1. V4Fe4Bi3Sb (P-43m): DFT-PBEsol incompressibility 162 GPa